Calculated properties

| formula | system | functional | remark | harmonic wavenumber [cm-1] |
|---|---|---|---|---|
| α-cristobalite SiO2(101) surface with 4.9 single silanol groups per nm² | loss peak (mostly the O-H stretch of weakly hydrogen-bonded OH bonded to Si; the lower in wavenumber of 2 such) in the infrared difference spectrum (after less before, reacting groups only, field normal to the surface, 20 cm-1 line width) of the step O-HfI3* + H2O → O-HfI2(OH)* + HI (earlier: HfI4 binds at O-H and loses I as HI), 1.6 nm² cell | r²SCAN+rVV10 | such values missed their lab check in r2SCAN+rVV10; the product may have lower forms | 3712 |